Crystal & Case & Method & Remark & EA_vert [eV] \\
\hline
gaseous RuI(CO) & name: carbonyliodoruthenium & r2SCAN-D4//ωB97X-D3(BJ) & not checked against measurements; a ground state's spin is unsure; probably a little low, as the bonds to iodine come out too short & 2.45 \\